Simulation summary

According to TASK, a Si dangling bond (backed by three C) with N in place of the Si near the interface of SiO2 on the polar faces of 4H-SiC (0.8 Å into the 4H-SiC from interface 1, the Si face, (0001), of 4H-SiC against SiO2) (remark: one site in one model; one charge is only metastable; the same calculation in HSE06 missed its lab check) has an ε(+2/+1) − E_VBM, 4H-SiC of -0.47 eV and an ε(-1/-2) − E_VBM, 4H-SiC of 2.98 eV.